Calculated properties

DFT (r2SCAN) run on Ag2Ti in P6/mmm, no. 191 finished: d_NN(Ag–Ag) = 2.69 Å, d_NN(Ti–Ti) = 2.70 Å
DFT (r2SCAN) run on TlRb3O3 in C2/m, no. 12 finished: shortest Tl–O distance = 2.12 Å, shortest Rb–O distance = 2.66 Å
DFT (r2SCAN) run on URh2Li3S6 in C2/m, no. 12 finished: shortest Rh–S distance = 2.43 Å, shortest Li–S distance = 2.47 Å, shortest U–S distance = 2.69 Å
r2SCAN+rVV10 run on HfSbS4 in C2/m, no. 12 finished: shortest Hf–S distance = 2.55 Å, shortest Sb–S distance = 2.60 Å
DFT (r2SCAN) run on In2Bi5O12 in C2/m, no. 12 finished: shortest In–O distance = 2.13 Å, shortest Bi–O distance = 2.15 Å
DFT (r2SCAN) run on PdTaP2 in Pnma, no. 62 finished: shortest Pd–P distance = 2.42 Å, shortest Ta–P distance = 2.54 Å
r2SCAN+rVV10 run on Y6Bi3Sb2Te in C2/m finished: shortest Y–Sb distance = 3.07 Å, shortest Y–Bi distance = 3.09 Å, shortest Y–Te distance = 3.14 Å
DFT (r2SCAN) run on InRh5Mn2B2 in P4/mbm, no. 127 finished: shortest Rh–B distance = 2.12 Å, shortest Mn–B distance = 2.67 Å, shortest Rh–In distance = 2.67 Å
r2SCAN+rVV10 run on K3SbTe3 in P213 finished: shortest Sb–Te distance = 2.80 Å, shortest K–Te distance = 3.46 Å
DFT (r2SCAN) run on Ga2SiO4F2 in Pnma, no. 62 finished: shortest Si–O distance = 1.64 Å, shortest Ga–F distance = 1.89 Å
r2SCAN+rVV10 run on BiKCs2Cl6 in P21/c, no. 14 finished: shortest Bi–Cl distance = 2.71 Å, shortest K–Cl distance = 3.00 Å, shortest Cs–Cl distance = 3.46 Å
r2SCAN+rVV10 run on EuK4Ge2Se6 in C2, no. 5 finished: shortest Ge–Se distance = 2.38 Å, shortest Eu–Se distance = 3.10 Å, shortest K–Se distance = 3.17 Å
r2SCAN+rVV10 run on CdNaK2I6 in P1, no. 1 finished: shortest Cd–I distance = 2.78 Å, shortest Na–I distance = 3.28 Å, shortest K–I distance = 3.33 Å
r2SCAN+rVV10 run on ScPbKCl6 in P-31c, no. 163 finished: shortest Sc–Cl distance = 2.50 Å, shortest Pb–Cl distance = 2.88 Å, shortest K–Cl distance = 3.09 Å
DFT (r2SCAN) run on PdTbSb2 in P4/nmm, no. 129 finished: shortest Pd–Sb distance = 2.69 Å, d_NN(Sb–Sb) = 3.13 Å, shortest Tb–Sb distance = 3.24 Å
r2SCAN+U+rVV10 run on Ga2MnI2Br6 in C2/m, no. 12 finished: shortest Ga–Br distance = 2.30 Å, shortest Ga–I distance = 2.54 Å, shortest Mn–Br distance = 2.69 Å
DFT (r2SCAN) run on Ba3WN4 in Pbca finished: shortest W–N distance = 1.86 Å, shortest Ba–N distance = 2.69 Å
DFT (r2SCAN) run on GaYSrS4 in P21/m, no. 11 finished: shortest Ga–S distance = 2.23 Å, shortest Y–S distance = 2.73 Å, shortest Sr–S distance = 2.88 Å
DFT (r2SCAN) run on Ca2Sr in Cmcm, no. 63 finished: d_NN(Ca–Ca) = 4.02 Å, shortest Sr–Ca distance = 4.05 Å
r2SCAN+rVV10 run on SnIn3La2Te6 in C2/m, no. 12 finished: shortest La–Te distance = 3.19 Å, shortest Sn–Te distance = 3.20 Å, shortest In–Te distance = 3.25 Å
DFT (r2SCAN) run on Al8RhY2 in P4/mmm, no. 123 finished: shortest Rh–Al distance = 2.52 Å, d_NN(Al–Al) = 2.69 Å, shortest Y–Al distance = 3.00 Å
DFT (r2SCAN) run on CuTlO in I-4m2, no. 119 finished: shortest Cu–O distance = 1.84 Å, shortest Tl–O distance = 2.45 Å
DFT (r2SCAN) run on Al4NiTm in Cmcm, no. 63 finished: shortest Ni–Al distance = 2.30 Å, d_NN(Al–Al) = 2.59 Å, shortest Tm–Al distance = 2.97 Å
r2SCAN+U run on Ca2CrTiO6 in P21/c finished: shortest Cr–O distance = 1.88 Å, shortest Ti–O distance = 1.93 Å, shortest Ca–O distance = 2.34 Å